DFT results

At the SOGGA11 level, Mg2MnN3 in P-1 (-3% uniaxial strain along [001], other dimensions held) shows a total magnetic moment per atom of 0.00 μB/atom.

According to DFT (r2SCAN), V2CaSe4 in C2/m has a total magnetic moment per atom of 0.57 μB/atom.

According to hybrid DFT (HSE06), VBaAs2O8 in C2/m (external pressure of 15 GPa) has a total magnetic moment per atom of 0.08 μB/atom.

According to OFR2, Ir4Fe11Mn in Pm-3m has a total magnetic moment per atom of 2.21 μB/atom.

According to MS1, Rb2CuTlF6 in Fm-3m has a total magnetic moment per atom of 0.00 μB/atom.

According to v2-sregTM, AlFe7 in Fm-3m has a total magnetic moment per atom of 2.09 μB/atom.

At the DFT (PBEsol) level, Ni4PtFe3 in C2/m (-4.5% biaxial strain in (010), no Poisson relaxation) shows a total magnetic moment per atom of 1.31 μB/atom.

According to PBEsol+SOC, OsCaF6 in R-3m has a total magnetic moment per atom of 0.18 μB/atom.

According to BEEF-vdW, NiCo4Rh3 in Pm (+6.75% [100]/[010] shear strain) has a total magnetic moment per atom of 1.14 μB/atom.

According to DFT (PBEsol), GaFe4Ge3 in R3 has a total magnetic moment per atom of 0.64 μB/atom.

According to DFT (r2SCAN), Ag2Mn2AsS6 in C2/m (ferromagnetic order) has a total magnetic moment per atom of 0.64 μB/atom.

At the DFT (PBEsol) level, Cu5V4O12 in C2/c shows a total magnetic moment per atom of 0.04 μB/atom.

According to PBEsol+SOC, TaRuPd4 in F-43m has a total magnetic moment per atom of 0.15 μB/atom.

At the PBEsol+SOC level, manganese aluminum (MnAl) in Pm-3m (+0.8% biaxial strain parallel to (001)) shows a total magnetic moment per atom of 0.93 μB/atom.

According to AM05, MnMgSe2 in P-4m2 (-1% biaxial strain parallel to (001)) has a total magnetic moment per atom of 1.25 μB/atom.

At the DFT (PBEsol) level, a 2D form of plutonium triiodide (PuI3) shows a total magnetic moment per atom of 1.25 μB/atom.

At the hybrid DFT (HSE06) level, VNbCr2O8 in P2/m shows a total magnetic moment per atom of 0.50 μB/atom.

According to MGGAC, ordered PuAs0.75P0.25 in Pm-3m (+0.5% biaxial strain parallel to (001)) has a total magnetic moment per atom of 2.46 μB/atom.

According to DFT (r2SCAN), Ni4Pd5 in Immm (under uniaxial strain of +2% in the [100] direction) has a total magnetic moment per atom of 0.59 μB/atom.

At the TM level, AlNi5Mn in P4/mmm (remark: not the ground state) shows a total magnetic moment per atom of 0.00 μB/atom.

According to SOGGA11, V2Ca3O7 in I4/mmm (in the Sr3V2O7 lattice) has a total magnetic moment per atom of 0.02 μB/atom.

At the rVV10 level, manganese aluminum boride MAB phase shows a total magnetic moment per atom of 0.13 μB/atom.

According to r²SCAN+SOC, Fe2Li2Sr3O5Se2 in I4/mmm has a total magnetic moment per atom of 0.67 μB/atom.

According to DFT (PBEsol), Li7Mn5O12 in P2/m (-1% biaxial strain in the (100) plane) has a total magnetic moment per atom of 0.50 μB/atom.